- monoclinic ordered Sn0.25Ge1.75C (Cm), Ga(C) (site 2 of 4), 8.33% Ga: PBEsol DOS near E_F (about ±0.4 eV) 0.127 states/eV per atom
- η2-AlCu (C2/m): LDA DOS near E_F (about ±0.4 eV) 0.198 states/eV per atom